## c-In2O3, Zn incorporated on the In sublattice complexed with Zr incorporated on the In sublattice, +1 charge state, spin-1/2, at In sites with 6 and 6 O neighbors at average distances of 2.19 and 2.19 Å respectively, near-C1 symmetry
r²SCAN on HSE06 geometries results
net spin on all the In atoms: -0.02 electrons
net spin on all the O atoms: 1.02 electrons
net spin on all the Zn atoms: 0.01 electrons
net spin on all the Zr atoms: 0.00 electrons

## monoclinic ZrO2 (P21/c), In on Zr's site, charge 0, spin 1/2, about C1 symmetry
PBEsol on HSE06 geometries results
remark: a lower, rearranged state exists
net spin on all the In atoms: 0.00 electrons
net spin on all the O atoms: 1.03 electrons
net spin on all the Zr atoms: -0.03 electrons